r2SCAN+rVV10 gives a (20-21) slab of ordered Cs0.25K0.75 [P63/mmc] a specific surface energy of 0.12 J/m². the study of a defect in HSE06 (with r2SCAN's lattice and size correction) gives substitutional fluorine on the oxygen site (F(O)) in hafnon (HfSiO4) a defect acceptor charge transition level (CTL) relative to E_V from the HSE06 hybrid functional of 5.43 eV, a depth of the deepest CTL from the closest band edge (HSE06 hybrid functional) of 1.81 eV and an impurity donor depth below the bottom of the conduction band with the HSE06 hybrid functional of 1.81 eV.